First-principles data

HSE06 gives an interface-adjacent O vacancy for o-HfO₂(100) on a-SiO₂ (at a depth of 4.4 Å in amorphous SiO₂ from interface 1, 2-fold coordinated by Si) (remark: one site in one model; shallow levels aren't counted) a preferred charge state with E_F at the top of the valence band of orthorhombic HfO₂ of 2 e and a stable charge state with the Fermi level at the CBM of orthorhombic HfO₂ of 0.00 e.
HISS predicts that an interface-adjacent O vacancy for o-HfO₂(100) on a-Al₂O₃ (0.1 Å from interface 2 in a-Al₂O₃, coordinated by 2 Al and 2 Hf) (remark: one site in one model; shallow levels aren't counted; a lower structure may be missing) has a preferred charge state with E_F at the top of the valence band of orthorhombic HfO₂ of 2 e and a stable charge state with the Fermi level at the CBM of orthorhombic HfO₂ of -2 e.